formula	case	functional	remark	result
SiHN(CH3)2* → N(CH3)2* + SiH* on Mo(110)	-	RPBE//rev-vdW-DF2	-	barrier height from the adsorbed reactant to the transition state 0.80 eV
cyclo[C(CH2CH3)CH2CH2CH2CH]* → cyclo[C(CH2CH3)CH2CH2CHCH]* + H* on Ru(10-11)	-	r2SCAN+rVV10//rev-vdW-DF2	the same calculation in rev-vdW-DF2 missed its lab check	barrier height from the adsorbed reactant to the transition state 0.19 eV; transition-state level on the energy profile, with the gas-phase reactant as zero -1.86 eV
the reaction CH2C(CH2)NC* → CH2CCH2* + CN* on Ni/Si-terminated NiSi(111)	-	optB88-vdW//rev-vdW-DF2	the same calculation in rev-vdW-DF2 missed its lab check	barrier height from the adsorbed reactant to the transition state 0.81 eV
elementary step NH3* → NH2* + H* on N-covered Rh(111) with 6.0 preadsorbed N atoms per nm²	slab area 1.01 × 10⁻¹⁴ cm² per cell	RPBE//rev-vdW-DF2	the layer has a lower arrangement that the search missed	barrier height from the adsorbed reactant to the transition state 1.90 eV; transition-state level on the energy profile, with the gas-phase reactant as zero 1.12 eV; ΔΔE_TS (covered − clean, each vs. gas phase) 0.19 eV
the reaction MoO(NH3)(OH)* → MoO(NH2)(OH)* + H* on Mo/N-terminated β-Mo2N(001)	-	r2SCAN+rVV10//rev-vdW-DF2	the same calculation in rev-vdW-DF2 missed its lab check; the barrier may be too low, as DFT didn't follow the whole path	barrier height from the adsorbed reactant to the transition state 1.16 eV
decomposition of surface-bound Mo(PF3) to Mo* and PF3* on Si-terminated tetragonal MoSi2 (112)	-	optB88-vdW//rev-vdW-DF2	the same calculation in rev-vdW-DF2 missed its lab check	barrier height from the adsorbed reactant to the transition state 1.29 eV
the reaction CH3N(CH)CH2* → CH3N(C)CH2* + H* on Ir(111)	-	rev-vdW-DF2	this method missed its lab check	barrier height from the adsorbed reactant to the transition state 0.74 eV
the reaction SiCl2I* → SiClI* + Cl* on Si-terminated CoSi2(111)	-	RPBE//rev-vdW-DF2	-	barrier height from the adsorbed reactant to the transition state 0.32 eV